Calculated properties

tetragonal WMn₂Si (space group P4/mmm, no. 123) / vdW-DF2 / theoretical gap between filled and empty levels 0.000 eV
cubic Sr₂Ca₆Ir (space group Fm3̄m, no. 225) / PET-MAD-S 1.6 (machine-learned potential) / lowest optical phonon at the zone centre (negative if imaginary) 52.26 cm⁻¹